Simulation summary

Crystal; System; Functional; Remark; Bader atomic charge of Sr at the migration starting point [e]; net magnetic moment (spin) before the hop [μ_B]; Shortest interatomic distance to Sr in the initial state of migration [Å]; Strain energy of the amorphous host at the initial state of the hop [eV]
an extra Sr atom in phosphosilicate glass with one P to eight Si; charge +2, mean over cells; r2SCAN; the glass is a bond-switching model; 1.73; 0.0; 2.38; 1.20